Relaxed structures from a DFT study of a free-standing (001) film of 6 cation layers cut from α-PbO2-type (Pbcn) TiO2; indexed on a 4.5 × 5.5 × 4.9 Å cell, 2×1 cell, with 2 HF taken up on each face per 50 Å² cell

They can include metastable forms, forms that only their symmetry keeps from distorting, and reference structures, such as a clean host or a free molecule. Many lattices were held, and may come from another functional. Learned potentials proposed many of the starting structures, and made any amorphous part.

A film (4 F, 4 H, 48 O and 24 Ti atoms), relaxed in r2SCAN+rVV10:
80
Lattice="9.0692 0 0 0 5.4975 0 0 0 29.4" pbc="T T F"
F 1.014 0.751 6.981
F 1.235 3.499 6.979
H 2.68 0.04 7.195
H 8.632 2.782 7.19
O 7.981 2.295 7.733
O 3.334 5.047 7.733
O 3.607 2.206 7.789
O 7.716 4.951 7.794
Ti 8.943 0.629 8.377
Ti 2.378 3.381 8.371
Ti 4.422 0.872 8.774
Ti 6.9 3.617 8.776
O 5.86 2.044 9.336
O 5.458 4.794 9.331
O 1.289 2.086 9.352
O 0.963 4.834 9.354
O 8.049 0.685 10.196
O 3.273 3.434 10.194
O 3.491 0.692 10.278
O 7.835 3.439 10.277
Ti 2.135 1.938 10.98
Ti 0.121 4.675 10.986
Ti 6.816 1.728 11.066
Ti 4.503 4.487 11.059
O 5.748 3.365 11.843
O 5.575 0.611 11.85
O 1.037 0.678 11.862
O 1.222 3.424 11.865
O 3.298 2.123 12.66
O 7.843 2.11 12.655
O 3.483 4.849 12.657
O 8.023 4.883 12.652
Ti 6.819 3.749 13.44
Ti 4.482 0.97 13.464
Ti 9.05 0.964 13.508
Ti 2.302 3.68 13.533
O 1.226 2.102 14.324
O 5.751 2.093 14.286
O 5.572 4.842 14.308
O 1.034 4.852 14.298
O 8.027 0.647 15.101
O 3.49 0.658 15.091
O 3.31 3.407 15.113
O 7.835 3.397 15.076
Ti 6.759 1.819 15.866
Ti 0.01 4.536 15.891
Ti 4.579 4.53 15.935
Ti 2.242 1.75 15.959
O 1.038 0.616 16.748
O 5.579 0.651 16.742
O 1.218 3.39 16.744
O 5.763 3.376 16.74
O 7.839 2.076 17.534
O 8.023 4.821 17.537
O 3.486 4.888 17.549
O 3.313 2.135 17.557
Ti 4.558 1.013 18.34
Ti 2.244 3.771 18.334
Ti 8.94 0.825 18.413
Ti 6.926 3.562 18.42
O 1.226 2.06 19.122
O 5.57 4.807 19.121
O 5.787 2.065 19.205
O 1.011 4.815 19.203
O 8.098 0.665 20.045
O 7.772 3.413 20.047
O 3.603 0.706 20.068
O 3.2 3.455 20.063
Ti 2.16 1.883 20.623
Ti 4.638 4.628 20.626
Ti 6.683 2.119 21.028
Ti 0.118 4.87 21.022
O 1.345 0.548 21.606
O 5.454 3.293 21.61
O 5.726 0.452 21.667
O 1.08 3.204 21.667
H 0.429 2.717 22.21
H 6.381 5.46 22.205
F 7.825 2 22.421
F 8.046 4.748 22.418

A film (4 F, 4 H, 48 O and 24 Ti atoms), relaxed in r2SCAN+rVV10:
80
Lattice="9.0692 0 0 0 5.4975 0 0 0 29.5" pbc="T T F"
F 5.621 0.675 7.018
F 1.181 3.426 7.019
H 7.148 0.059 7.301
H 8.724 2.808 7.299
O 8.062 2.286 7.807
O 7.81 5.035 7.811
O 3.586 2.333 7.88
O 3.217 5.082 7.881
Ti 4.431 0.833 8.396
Ti 2.372 3.582 8.396
Ti 8.978 0.84 8.864
Ti 6.893 3.587 8.863
O 1.27 2.042 9.396
O 5.89 2.089 9.417
O 0.913 4.839 9.418
O 5.533 4.789 9.396
O 3.558 0.706 10.278
O 8.025 0.705 10.342
O 3.247 3.454 10.278
O 7.849 3.453 10.339
Ti 2.321 1.844 11.004
Ti 4.483 4.593 11.003
Ti 6.655 1.838 11.164
Ti 0.149 4.586 11.163
O 5.568 0.626 11.94
O 1.067 0.656 11.909
O 1.237 3.374 11.94
O 5.739 3.405 11.909
O 3.31 2.094 12.715
O 7.829 2.124 12.717
O 3.492 4.844 12.713
O 8.043 4.873 12.715
Ti 0.001 0.998 13.519
Ti 6.805 3.747 13.519
Ti 4.474 0.94 13.578
Ti 2.331 3.688 13.578
O 1.232 2.097 14.384
O 5.752 2.098 14.354
O 1.051 4.846 14.352
O 5.571 4.846 14.383
O 8.04 0.648 15.142
O 7.835 3.397 15.141
O 3.484 0.647 15.172
O 3.322 3.396 15.17
Ti 6.781 1.801 15.925
Ti 0.023 4.55 15.925
Ti 2.228 1.761 16.024
Ti 4.576 4.51 16.024
O 1.039 0.616 16.809
O 5.585 0.643 16.803
O 1.222 3.392 16.802
O 5.767 3.365 16.808
O 3.315 2.133 17.618
O 7.845 2.069 17.594
O 8.029 4.818 17.593
O 3.49 4.882 17.617
Ti 4.565 1.014 18.399
Ti 2.241 3.763 18.398
Ti 8.939 0.814 18.478
Ti 6.936 3.563 18.477
O 1.228 2.056 19.183
O 5.577 4.804 19.181
O 5.792 2.062 19.267
O 1.012 4.81 19.265
O 3.606 0.702 20.127
O 8.099 0.659 20.108
O 7.778 3.408 20.109
O 3.202 3.45 20.125
Ti 2.164 1.876 20.684
Ti 4.642 4.625 20.683
Ti 6.685 2.116 21.088
Ti 0.12 4.862 21.087
O 5.728 0.449 21.726
O 1.348 0.541 21.666
O 1.082 3.198 21.729
O 5.457 3.291 21.67
H 0.43 2.709 22.27
H 6.38 5.457 22.267
F 7.829 1.995 22.481
F 8.048 4.743 22.482

A film (4 F, 4 H, 48 O and 24 Ti atoms), relaxed in r2SCAN+rVV10:
80
Lattice="9.0692 0 0 0 5.4975 0 0 0 29.5" pbc="T T F"
F 5.617 0.672 6.997
F 1.182 3.423 7
H 7.149 0.061 7.279
H 8.723 2.808 7.277
O 8.06 2.288 7.787
O 7.809 5.038 7.791
O 3.586 2.333 7.861
O 3.214 5.081 7.864
Ti 4.428 0.829 8.377
Ti 2.371 3.577 8.38
Ti 8.978 0.844 8.847
Ti 6.891 3.59 8.842
O 1.271 2.042 9.38
O 5.889 2.091 9.398
O 0.908 4.841 9.401
O 5.532 4.791 9.379
O 3.558 0.706 10.261
O 8.023 0.708 10.325
O 3.25 3.453 10.262
O 7.845 3.456 10.321
Ti 2.326 1.84 10.992
Ti 4.487 4.589 10.991
Ti 6.648 1.847 11.145
Ti 0.141 4.592 11.143
O 5.567 0.632 11.926
O 1.062 0.656 11.894
O 1.235 3.38 11.918
O 5.738 3.406 11.899
O 3.311 2.099 12.701
O 7.825 2.122 12.703
O 3.491 4.851 12.694
O 8.041 4.868 12.707
Ti 9.051 0.986 13.503
Ti 2.321 3.708 13.538
Ti 6.811 3.733 13.534
Ti 4.492 0.957 13.569
O 1.055 4.855 14.345
O 1.22 2.107 14.354
O 5.759 2.096 14.362
O 5.563 4.844 14.367
O 8.039 0.655 15.133
O 3.313 3.392 15.146
O 7.843 3.404 15.138
O 3.478 0.644 15.155
Ti 0.041 4.543 15.931
Ti 2.212 1.792 15.962
Ti 6.791 1.767 15.966
Ti 4.551 4.513 15.997
O 1.042 0.648 16.806
O 5.562 0.631 16.793
O 1.222 3.401 16.799
O 5.777 3.377 16.797
O 3.297 2.119 17.581
O 7.864 2.094 17.6
O 3.472 4.843 17.606
O 8.035 4.868 17.573
Ti 4.393 0.907 18.357
Ti 6.954 3.653 18.355
Ti 0.046 0.911 18.509
Ti 2.207 3.66 18.508
O 1.283 2.047 19.237
O 5.758 2.044 19.179
O 0.975 4.794 19.239
O 5.579 4.792 19.174
O 3.625 0.659 20.099
O 8.07 0.708 20.121
O 7.714 3.408 20.102
O 3.263 3.458 20.119
Ti 6.711 1.91 20.658
Ti 4.625 4.656 20.653
Ti 2.162 1.923 21.119
Ti 0.105 4.671 21.123
O 1.319 0.419 21.636
O 0.948 3.167 21.638
O 5.793 0.462 21.709
O 5.542 3.212 21.713
H 4.88 2.691 22.223
H 6.453 5.439 22.221
F 3.351 2.077 22.499
F 7.986 4.828 22.503

A film (4 F, 4 H, 48 O and 24 Ti atoms), relaxed in r2SCAN+rVV10:
80
Lattice="9.0692 0 0 0 5.4975 0 0 0 29.5" pbc="T T F"
F 1.031 0.757 7.014
F 5.565 0.756 7.016
H 2.483 0.079 7.312
H 7.015 0.077 7.312
O 3.176 5.059 7.786
O 7.71 5.058 7.785
O 3.471 2.29 7.88
O 8.006 2.29 7.879
Ti 4.514 0.972 8.498
Ti 9.047 0.969 8.493
Ti 2.449 3.555 8.767
Ti 6.984 3.554 8.771
O 1.294 2.104 9.41
O 5.831 2.104 9.411
O 0.947 4.778 9.353
O 5.48 4.777 9.354
O 3.538 0.706 10.257
O 8.076 0.705 10.255
O 3.312 3.443 10.316
O 7.851 3.441 10.318
Ti 0.145 4.638 11.031
Ti 4.669 4.637 11.027
Ti 2.293 1.77 11.087
Ti 6.84 1.767 11.09
O 1.07 0.642 11.904
O 5.602 0.642 11.898
O 1.248 3.413 11.895
O 5.783 3.414 11.887
O 3.319 2.111 12.696
O 7.857 2.107 12.7
O 3.512 4.868 12.694
O 8.05 4.87 12.687
Ti 4.51 0.954 13.542
Ti 2.31 3.732 13.511
Ti 6.853 3.734 13.482
Ti 9.057 0.95 13.575
O 5.763 2.103 14.338
O 5.596 4.859 14.339
O 1.243 2.091 14.353
O 1.047 4.847 14.354
O 3.511 0.648 15.137
O 8.033 0.648 15.144
O 3.329 3.398 15.132
O 7.853 3.398 15.126
Ti 6.756 1.804 15.938
Ti 4.587 4.528 15.934
Ti 2.255 1.775 15.972
Ti 0.019 4.502 15.971
O 1.041 0.63 16.785
O 5.594 0.649 16.793
O 1.257 3.374 16.784
O 5.773 3.394 16.792
O 3.345 2.093 17.592
O 7.848 2.118 17.567
O 8.02 4.838 17.591
O 3.518 4.865 17.566
Ti 8.937 0.903 18.342
Ti 2.432 3.65 18.348
Ti 4.603 0.908 18.492
Ti 6.766 3.656 18.501
O 1.237 2.04 19.166
O 5.837 2.042 19.227
O 1.059 4.788 19.162
O 5.529 4.791 19.226
O 3.553 0.704 20.107
O 8.174 0.653 20.087
O 3.194 3.404 20.088
O 7.815 3.452 20.108
Ti 2.193 1.902 20.643
Ti 0.108 4.653 20.642
Ti 6.712 1.916 21.109
Ti 4.657 4.666 21.108
O 5.87 0.414 21.626
O 5.499 3.163 21.624
O 1.275 0.457 21.696
O 1.025 3.207 21.699
H 0.363 2.687 22.209
H 1.937 5.434 22.206
F 7.903 2.071 22.486
F 3.466 4.823 22.486

A film (4 F, 4 H, 48 O and 24 Ti atoms), relaxed in r2SCAN+rVV10:
80
Lattice="9.0692 0 0 0 5.4975 0 0 0 29.5" pbc="T T F"
F 5.618 0.674 6.979
F 1.182 3.426 6.982
H 7.148 0.063 7.26
H 8.723 2.81 7.258
O 3.585 2.334 7.843
O 8.06 2.29 7.766
O 7.81 5.039 7.77
O 3.215 5.081 7.845
Ti 4.429 0.832 8.359
Ti 2.371 3.58 8.361
Ti 8.978 0.847 8.826
Ti 6.892 3.593 8.822
O 1.27 2.044 9.361
O 5.889 2.093 9.377
O 0.909 4.843 9.38
O 5.534 4.793 9.36
O 3.558 0.707 10.24
O 3.249 3.455 10.242
O 8.023 0.708 10.304
O 7.846 3.455 10.3
Ti 2.326 1.841 10.971
Ti 4.487 4.589 10.972
Ti 6.649 1.846 11.122
Ti 0.141 4.593 11.12
O 5.567 0.632 11.904
O 1.062 0.657 11.873
O 1.235 3.381 11.896
O 5.738 3.405 11.877
O 3.311 2.101 12.677
O 7.825 2.122 12.681
O 3.49 4.853 12.671
O 8.041 4.868 12.683
Ti 4.491 0.96 13.543
Ti 9.055 0.987 13.481
Ti 2.318 3.711 13.518
Ti 6.816 3.729 13.507
O 1.22 2.11 14.33
O 5.759 2.096 14.34
O 5.567 4.844 14.338
O 1.053 4.857 14.323
O 3.478 0.643 15.128
O 8.039 0.654 15.11
O 3.314 3.392 15.119
O 7.843 3.403 15.115
Ti 2.215 1.79 15.939
Ti 6.788 1.763 15.945
Ti 0.03 4.548 15.908
Ti 4.562 4.511 15.962
O 5.564 0.626 16.759
O 1.039 0.652 16.78
O 1.221 3.406 16.774
O 5.78 3.374 16.776
O 3.295 2.126 17.55
O 7.857 2.082 17.586
O 3.478 4.839 17.565
O 8.031 4.857 17.557
Ti 4.388 0.914 18.331
Ti 6.949 3.634 18.336
Ti 0.053 0.906 18.494
Ti 2.209 3.7 18.453
O 5.744 2.037 19.168
O 1.277 2.073 19.203
O 0.983 4.813 19.202
O 5.595 4.797 19.152
O 3.566 0.624 20.019
O 8.091 0.715 20.113
O 3.25 3.442 20.114
O 7.728 3.42 20.09
Ti 6.644 1.823 20.69
Ti 4.712 4.745 20.679
Ti 2.233 2.073 20.995
Ti 8.983 4.566 21.061
F 1.299 0.439 21.554
O 5.742 0.51 21.601
O 0.996 3.194 21.619
O 5.526 3.22 21.697
H 4.862 2.697 22.196
F 3.337 1.97 22.442
O 7.992 4.779 22.516
H 7.067 5.091 22.521
